Q: What does DFT-r2SCAN give for Au3VS3Se (R3m, No. 160)?
A: The volume is 25.4 Å³ per atom.

Task: estimate the PBE0 result for ScGaBi2S6 (scandium gallium bismuth sulfide) (Pm, No. 6).
Answer: volume 25.3 Å³ per atom

Q: What does PET-OMat-S (machine-learned potential) give for Lu2ZrP3 (I4/mmm)?
A: The volume is 20.1 Å³ per atom.

Task: estimate the DFT-r2SCAN result for VTaNbC3 (vanadium tantalum niobium carbide) (Imm2, No. 44).
Answer: volume 10.5 Å³ per atom

Task: estimate the DFT (LDA) result for InSe (indium selenide) (C2/m, No. 12).
Answer: volume 27.7 Å³ per atom

Q: What does HISS give for intermetallic MgY4Zn2Al (R-3m, No. 166)?
A: The volume is 24.3 Å³ per atom.

Q: What does B3LYP give for CdZnSeTe (P3m1, No. 156) (-4.5% biaxial strain in the (0001) plane)?
A: The volume is 28.5 Å³ per atom.

Q: What does DFT-PBEsol give for WAlB (tungsten aluminum boride) (Cmcm, No. 63)?
A: The volume is 11.5 Å³ per atom.

Q: What does DFT-PBEsol give for Cs2OsO2F4 (C2/m, No. 12)?
A: The volume is 18.6 Å³ per atom.

Task: estimate the PBEsol+D3 result for Ba2La2Cu2S4TeSe (Amm2, No. 38).
Answer: volume 26.3 Å³ per atom

Task: estimate the PET-OMAD-S (machine-learned potential) result for BaCdCuAs2 (barium cadmium copper arsenide) (I-4m2, No. 119).
Answer: volume 22.6 Å³ per atom

Task: estimate the SOGGA11 result for intermetallic IrCuAl2 (P-6m2, No. 187).
Answer: volume 14.5 Å³ per atom

Task: estimate the SevenNet-l3i5 (machine-learned potential) result for intermetallic SrCaRhGa (R3m, No. 160).
Answer: volume 32.4 Å³ per atom

Task: estimate the MACE-MPA-0 (machine-learned potential) result for Cd3PbS4 (cadmium lead sulfide) (Pm-3m, No. 221).
Answer: volume 22.3 Å³ per atom

Q: What does DFT-PBEsol give for CsKAsF6 (P3m1)?
A: The volume is 18.2 Å³ per atom.

Q: What does DFT-r2SCAN give for intermetallic Ru2CuAl (P4/mmm, No. 123)?
A: The volume is 12.9 Å³ per atom.

Task: estimate the DFT-r2SCAN result for BiScS3 (bismuth scandium sulfide) (P21/m, No. 11) (remark: doubtful: two programs disagree under PBEsol).
Answer: volume 25.8 Å³ per atom

Task: estimate the DFT-PBEsol result for Sr3VPO8 (R3m, No. 160).
Answer: volume 13.2 Å³ per atom

Task: estimate the DFT-r2SCAN result for intermetallic Sc3Co2Ni (P4/mmm, No. 123).
Answer: volume 15.6 Å³ per atom

Task: estimate the vdW-DF3-opt1 result for intermetallic TiMnRhPb (F-43m, No. 216).
Answer: volume 15.2 Å³ per atom

Task: estimate the DFT-PBEsol result for InAlAsP (P-4m2, No. 115).
Answer: volume 24.0 Å³ per atom

Task: estimate the MACE-MPA-0 (machine-learned potential) result for AlBiO3 (aluminum bismuth oxide) (C2/m, No. 12).
Answer: volume 12.7 Å³ per atom

Q: What does DFT (LDA) give for IrGe2 (Fm-3m)?
A: The volume is 17.0 Å³ per atom.

Task: estimate the HSE12s result for intermetallic Ca2AuAg (P4/mmm, No. 123).
Answer: volume 25.4 Å³ per atom